DFT results

monoclinic HfO2, Mo atom occupying a Hf lattice site (Mo(Hf)), charge -2, spin 1, about C1 symmetry, nucleus: Mo with 6 O at 2.06 to 2.36 Å, part of the defect and with the most spin by PBEsol on HSE06 geometries (remark: not checked against measurements; this charge is never the stable one; the sign means little, as η is near 1) => ⁹⁵Mo quadrupolar coupling constant CQ 3.69 MHz